Compound	Space group	Theory	Result
Rb2NpCl2F4	C2/m	r2SCAN+rVV10	splitting between the top valence band and the next same-spin band 0.13 eV; energy spacing ΔE between the α- and β-spin valence-band tops 1.99 eV
cubic Rb₄U₃PuS₁₂	Im3̄m, #229	r2SCAN+rVV10	splitting between the top valence band and the next same-spin band 0.00 eV